DFT results

compound & space group & method & remark & bulk modulus [GPa] \\
\hline
intermetallic Fe3CoSn8 & #89 & DFT (PBEsol) & not the ground state; doubtful: the cell isn't fully relaxed & 104 \\
strontium calcium copper nitride SrCa2CuN & #123 & DFT (PBEsol) & - & 48 \\